DFT results

According to r2SCAN+rVV10, I-42m Cu2CdGeTe4(001) on Fm-3m MgO(100), fit 2 has an interface separation energy of 0.543 J m⁻², a shortest interfacial contact distance of 2.05 Å and an interface dipole of 1.25 eV. At the r2SCAN+rVV10 level, Fm-3m TiC(100) on P63mc CdSe(10-10) (remark: this method failed a lab check: work of separation) shows an interface separation energy of 0.663 J m⁻². At the r2SCAN+rVV10 level, R-3m RbLuS2(0001) on P63/mmc MoSe2(0001) shows an interface separation energy of 0.318 J m⁻², a shortest interfacial contact distance of 3.45 Å and an interface dipole of -3.05 eV. At the r2SCAN+rVV10 level, Cmcm ZrGe2(010) on Fm-3m LaP(100) (remark: this method failed a lab check: work of separation) shows an interface separation energy of 1.50 J m⁻². According to r2SCAN+rVV10, Tl(0001) on Al-ended Nb2AlC(0001) (211 MAX structure) has a work of interfacial separation per unit area of 1.43 J m⁻², an effective work of adhesion min(W$_{sep}$, 2γ_metal) of 0.938 J m⁻², a contact angle (CA) of 0 ° and an equilibrium interfacial distance d$_0$ of 2.56 Å. According to r2SCAN+rVV10, a hexagonal ZrNi$_3$ (0001)/cubic YSb (100) junction has an interface separation energy of 2.25 J m⁻², a shortest interfacial contact distance of 2.52 Å and a contact potential of 0.612 eV. At the r2SCAN+rVV10 level, Im-3m W(110) on Pnma Ca3SiO(001) (remark: this method failed a lab check: work of separation) shows an interface separation energy of 1.39 J m⁻². At the r2SCAN+rVV10 level, a trigonal SrMg$_2$N$_2$ (0001)/cubic Ge (111) junction, fit 2 shows an interface separation energy of 1.13 J m⁻², a shortest interfacial contact distance of 1.88 Å and an interface dipole of -1.93 eV. According to r2SCAN+rVV10, Fm-3m Xe(100) on Pnma CuSbS2(001) has an interface separation energy of 0.154 J m⁻², a shortest interfacial contact distance of 3.70 Å and an interface dipole of 0.00176 eV. According to r2SCAN+rVV10, a face-centered cubic Pt (110)/hexagonal MnSb (10-10) junction, fit 2 has an interface separation energy of 3.23 J m⁻², a shortest interfacial contact distance of 2.55 Å and a contact potential of 0.964 eV. At the r2SCAN+rVV10 level, a cubic Ca$_3$SnO (100)/tetragonal Sr$_4$As$_2$O (001) junction shows an interface separation energy of 0.796 J m⁻², a shortest interfacial contact distance of 2.35 Å and an interface dipole of 0.246 eV. At the r2SCAN+rVV10 level, a triclinic Ca$_2$V$_2$O$_7$ (001)/tetragonal CuInS$_2$ (110) junction shows an interface separation energy of 0.569 J m⁻², a shortest interfacial contact distance of 2.23 Å and an interface dipole of -1.09 eV.